O_i near Al2O3/As-terminated In0.5Ga0.5As(001) (8.6 Å into the In0.5Ga0.5As from interface 1, the upper As-terminated (001) face of In0.5Ga0.5As against Al2O3, bonded to 1 As + 1 Ga at charge 0, bonded to 2 Ga + 2 In at charge -2) was studied in HISS (remark: one site in one model; shallow levels aren't counted), where its stable charge across the gap of In0.5Ga0.5As equals 0.00 e.